HSE06 hybrid DFT predicts that the Re_i defect in diamond cubic Si (charge -1, spin 1, about Td symmetry, nucleus: Si with 4 Si at 2.35 to 2.38 Å and 1 Re at 2.71 Å, 2.71 Å from the atom with the most spin, mean of 6 alike) (remark: sensitive to the k-mesh; rough, as it's sensitive to the k-mesh; the isotropic part lacks core polarization) has a ²⁹Si A-tensor principal component of least magnitude of 11.8 MHz, a middle principal silicon-29 HFC value by magnitude of 13.1 MHz and a largest-magnitude principal value of the ²⁹Si hyperfine tensor of 14.0 MHz.